DFT results

formula & system & method & remark & mean ICOHP of the F–Ti bonds of added F with 1 Sr and 2 Ti neighbors [eV] & mean F-Ti bond order ICOBI for added F bonded to 1 Sr and 2 Ti & ⟨ICOHP⟩_F–Sr for added F bonded to 1 Sr and 2 Ti [eV] & mean F-Sr bond order ICOBI for added F bonded to 1 Sr and 2 Ti \\
\hline
TiO₂-ended tetragonal SrTiO₃(001) after HF adsorption at 14.9 per nm² on the bare surface & simulation cell with a 1.21 nm² cross-section parallel to the surface & r²SCAN+rVV10 & a rebuilt layer, which a real surface needn't reach; from a provisional projection & -2.51 & 0.27 & -0.59 & 0.05 \\